CuSb2Xe4F20 [I-4] by r²SCAN+U+rVV10 -> Cu spin moment magnitude (with SOC) 0.80 Bohr magnetons, net spin magnetisation including spin-orbit coupling 1.00 μB per formula unit
SrY4S5 [C2/m] by r2SCAN -> Sr-4d N(EF) per eV per Sr atom 0.27, Y-4d N(EF) per eV per Y atom 0.72, S-3p N(EF) per eV per S atom 0.061